formula, symmetry, method, result
C2CoLa, "P4_1, tetragonal", r²SCAN, La 5d contribution to N(EF) in states per eV per La atom 0.055; La 4f contribution to N(EF) in states per eV per La atom 0.010; Co 3d contribution to N(EF) in states per eV per Co atom 0.14; C 2p contribution to N(EF) in states per eV per C atom 0.022
AgSe4SnTe, "Imma, orthorhombic", r²SCAN+rVV10, Ag 4d contribution to N(EF) in states per eV per Ag atom 0.054; Sn 5s contribution to N(EF) in states per eV per Sn atom 0.59; Sn 5p contribution to N(EF) in states per eV per Sn atom 0.022; Te 5s contribution to N(EF) in states per eV per Te atom 0.007; Te 5p contribution to N(EF) in states per eV per Te atom 0.24; Se 4p contribution to N(EF) in states per eV per Se atom 0.38
InPtRh2, "I4/mmm, tetragonal", r²SCAN, Rh 4d contribution to N(EF) in states per eV per Rh atom 1.27; Pt 5d contribution to N(EF) in states per eV per Pt atom 0.94; In 5s contribution to N(EF) in states per eV per In atom 0.063; In 5p contribution to N(EF) in states per eV per In atom 0.15
Am2Bi, I4/mmm, r²SCAN+rVV10, Am 6d contribution to N(EF) in states per eV per Am atom 0.43; Am 5f contribution to N(EF) in states per eV per Am atom 0.29; Bi 6s contribution to N(EF) in states per eV per Bi atom 0.009; Bi 6p contribution to N(EF) in states per eV per Bi atom 0.096
AlInMg2, "I4/mmm, tetragonal", r²SCAN, In 5s contribution to N(EF) in states per eV per In atom 0.087; In 5p contribution to N(EF) in states per eV per In atom 0.41; Al 3p contribution to N(EF) in states per eV per Al atom 0.45
Au4BaSn, "C2/m, monoclinic", r²SCAN, Ba 5d contribution to N(EF) in states per eV per Ba atom 0.48; Au 5d contribution to N(EF) in states per eV per Au atom 0.079; Sn 5s contribution to N(EF) in states per eV per Sn atom 0.045; Sn 5p contribution to N(EF) in states per eV per Sn atom 0.72
MgSc4Zn, "P4/mmm, tetragonal", r²SCAN, Sc 3d contribution to N(EF) in states per eV per Sc atom 0.77; Zn 3d contribution to N(EF) in states per eV per Zn atom 0.011
InLaPt2, "Amm2, orthorhombic", r²SCAN, La 5d contribution to N(EF) in states per eV per La atom 0.25; La 4f contribution to N(EF) in states per eV per La atom 0.036; Pt 5d contribution to N(EF) in states per eV per Pt atom 0.12; In 5s contribution to N(EF) in states per eV per In atom 0.075; In 5p contribution to N(EF) in states per eV per In atom 0.22
Mg2Rh5Si3, "Cmc2_1, orthorhombic", r²SCAN, Rh 4d contribution to N(EF) in states per eV per Rh atom 0.51; Si 3p contribution to N(EF) in states per eV per Si atom 0.30
Ni12Al3Sb, P4/mmm, r²SCAN, Ni 3d contribution to N(EF) in states per eV per Ni atom 0.60; Al 3p contribution to N(EF) in states per eV per Al atom 0.13; Sb 5s contribution to N(EF) in states per eV per Sb atom 0.017; Sb 5p contribution to N(EF) in states per eV per Sb atom 0.14
Y2Au4Ga3Al, P-4m2, r²SCAN, Y 4d contribution to N(EF) in states per eV per Y atom 0.84; Au 5d contribution to N(EF) in states per eV per Au atom 0.11; Ga 4s contribution to N(EF) in states per eV per Ga atom 0.050; Ga 4p contribution to N(EF) in states per eV per Ga atom 0.43; Al 3p contribution to N(EF) in states per eV per Al atom 0.31
Mg2Rh5InB2, P4/mbm, r²SCAN, Rh 4d contribution to N(EF) in states per eV per Rh atom 0.34; In 5s contribution to N(EF) in states per eV per In atom 0.015; In 5p contribution to N(EF) in states per eV per In atom 0.22; B 2p contribution to N(EF) in states per eV per B atom 0.15